First-principles data

| formula | space group | theory | volume [Å3/atom] |
|---|---|---|---|
| cubic Ce$_{3}$PbB | Pm-3m, no. 221 | DFT (PBE) | 26.8 |